DFT results

| compound | space group | theory | remark | result |
|---|---|---|---|---|
| Ga2Al2As3Sb | R3m | TASK | - | hole conductivity effective mass (directional harmonic mean) 0.195 m0 |
| Hf3Sr2BaO9 | P4/mmm | PBEsol | doubtful | hole conductivity effective mass (directional harmonic mean) 1.325 m0 |
| ordered MgSe0.5Te0.5 | R-3m | LAK | - | hole conductivity effective mass (directional harmonic mean) 0.366 m0 |
| RbK4AgSb2 | R-3m | r²SCAN | - | hole conductivity effective mass (directional harmonic mean) 0.882 m0 |
| HgCd4S4Te | I-4m2 | PBEsol | doubtful: the gap is so narrow that the bands may be inverted | hole conductivity effective mass (directional harmonic mean) 0.127 m0 |
| V2SrO6 | C2/m | vdW-DF3-opt2 | doubtful: it relaxed to a cell whose proportions differ from the given one's by over 8% | hole conductivity effective mass (directional harmonic mean) 3.681 m0 |
| PdCs2S2 | Immm | PBEsol | - | hole conductivity effective mass (directional harmonic mean) 1.063 m0; arithmetic mean of the Voigt and Reuss shear moduli 15.17 GPa; Young's modulus (Voigt–Reuss–Hill average) 39.69 GPa; Hill-averaged Poisson ratio 0.308; longitudinal wave velocity of the polycrystalline aggregate 3.243 km/s |
| ZnLi4N2 | R-3m | PBEsol | - | hole conductivity effective mass (directional harmonic mean) 1.190 m0; arithmetic mean of the Voigt and Reuss shear moduli 47.02 GPa; Young's modulus (Voigt–Reuss–Hill average) 115.1 GPa; C11 128.0 GPa; C12 25.10 GPa |
| TaAu3SSe3 | R3m | PBEsol | - | hole conductivity effective mass (directional harmonic mean) 0.421 m0; arithmetic mean of the Voigt and Reuss shear moduli 18.66 GPa; Young's modulus (Voigt–Reuss–Hill average) 47.90 GPa; C11 59.51 GPa; C12 22.51 GPa |
| ordered Si1.5Ge1.5N4 | Cc | LDA | doubtful | hole conductivity effective mass (directional harmonic mean) 1.516 m0 |
| Al2BeTeSe3 | P1 | PBEsol | doubtful | hole conductivity effective mass (directional harmonic mean) 0.360 m0 |
| Li2Sc2Sr3O5Se2 | I4/mmm | PBEsol | - | hole conductivity effective mass (directional harmonic mean) 0.769 m0; arithmetic mean of the Voigt and Reuss shear moduli 48.47 GPa; Young's modulus (Voigt–Reuss–Hill average) 120.5 GPa; C11 163.1 GPa; C12 79.30 GPa |
| Cu4KRb3O4 | Imm2 | r2SCAN+D4 | doubtful | hole conductivity effective mass (directional harmonic mean) 0.748 m0 |
| HfSiGe2O8 | Cmm2 | LDA | - | hole conductivity effective mass (directional harmonic mean) 1.573 m0 |
| Bi2Au3Rb2Cs | R-3m | LDA | doubtful | hole conductivity effective mass (directional harmonic mean) 0.347 m0 |
| Mg5CdS5Se | P3m1 | optB86b-vdW | - | hole conductivity effective mass (directional harmonic mean) 0.683 m0 |
| PbCaRb2O4 | P2/m | optB88-vdW | - | hole conductivity effective mass (directional harmonic mean) 1.497 m0 |
| AlGa2Sc2N5 | R3m | r2SCAN+rVV10 | - | hole conductivity effective mass (directional harmonic mean) 0.737 m0 |
| Sr3BrCl5 | Amm2 | HSE06 | doubtful | hole conductivity effective mass (directional harmonic mean) 2.121 m0 |
| CdZn2MgTe4 | Pm | MS-PBEl | - | hole conductivity effective mass (directional harmonic mean) 0.251 m0 |
| Al4Se3SH4 | P1 | rVV10 | doubtful | hole conductivity effective mass (directional harmonic mean) 2.122 m0 |
| Al3AsSb2 | P6_3mc | r²SCAN | - | hole conductivity effective mass (directional harmonic mean) 0.258 m0 |
| CdBaCO3F2 | P6_3/m | r²SCAN | doubtful | hole conductivity effective mass (directional harmonic mean) 2.478 m0 |
| SrCd2TeO6 | R-3 | r²SCAN | doubtful | hole conductivity effective mass (directional harmonic mean) 3.119 m0 |